Calculated properties

We ran GGA-PBEsol on the band of the bend of OH bonded to Si (mixed with the Si-O stretch of OH bonded to Si; motion of the slab's own bonds; the lower in wavenumber of 2 such; 4 modes per cell) at the reacting site after the step O-MoOCl3* + H2O → O-MoOCl2(OH)* + HCl (earlier: MoOCl4 binds at O-H and loses Cl as HCl) on α-cristobalite SiO2(101) slab bearing 4.9 single silanols (≡Si-OH) per square nanometer of surface (lateral cell size 1.6 nm²) (remark: such values missed their lab check in r2SCAN+rVV10; the product may have lower forms) and found that its mean harmonic wavenumber weighted by IR intensity is 973 cm-1.